Calculated properties

Task: estimate the PET-OMAD-S (machine-learned potential) result for Mg5S4Se (I4/mmm).
Answer: K_0 71 GPa

Q: What does PET-OMAD-S (machine-learned potential) give for Pd3VTi2Ge3 (Amm2) (remark: not the ground state)?
A: The E_form is -0.62 eV/atom.